Computed values

Task: estimate the r²SCAN result for PbSr3Na2O6 [C2/m, no. 12].
Answer: conduction-band density-of-states effective mass 0.44 m_0, Nc at 300 K 7.4e+18 cm^-3, spacing of the two lowest CBs 4.43 eV, mh 3.7 m_0, hole DOS effective mass 9.3 m_0 and effective density of states for holes at T = 300 K 7.1e+20 cm^-3